| crystal | space group | case | functional | remark | energy measured from that of the Fmm2 ordering with an unlike-pair fraction of 57% [meV per atom] |
|---|---|---|---|---|---|
| Ir3Rh3Pt2Al8 | Fmm2 | Fmm2 order with 43% unlike pairs | PET-MAD-S 1.6 (machine-learned potential) | doubtful: it relaxed to a cell whose proportions differ from the given one's by over 8% | 0.428 |